Simulation summary

With PBEsol0, we obtain for a neutral Al vacancy (next to 1 As and 3 Sb) in In2Al2AsSb3 (P3m1) (32-atom cell) (remark: doubtful) a total spin moment ms of the cell of 0.500 Bohr magnetons and a maximum atom-resolved spin moment of 0.071 Bohr magnetons.
With DFT-LDA, we obtain for the point defect Li(i)^0 in Ba3InS4Cl (I4/mcm) (36-atom host supercell) (remark: doubtful: the run may have ended in a false, metastable or unconverged electronic or spin state) a total spin moment ms of the cell of 0.000 Bohr magnetons and a maximum atom-resolved spin moment of 0.000 Bohr magnetons.